DFT results

Formula	Space group	Theory	Volume [Å³/atom]
Mg5Ni	P4/mmm	r2SCAN meta-GGA	19.3
Ru₄Nb₅Hf₃	I4/mmm	MACE-MPA-0 (machine-learned potential)	17.4